Simulation summary

Formula	Space group	System	Functional	Remark	Result
AgCuCdSiTe4	I-4	-	r2SCAN+rVV10 with HSE06 band edges	only lower bounds	p type limit above valence band 0.03 eV; n type limit below conduction band 0.80 eV
ZnGa2Se4 (zinc gallium selenide)	P-42m	antisite gallium on the zinc sublattice, in the growth regime where the defect forms most readily	r2SCAN with HSE06 band edges	-	formation energy with Fermi level at valence band top (charge +1) -1.31 eV; formation energy with Fermi level at valence band top (charge 0) 0.84 eV; formation energy with Fermi level at valence band top (charge -1) 3.60 eV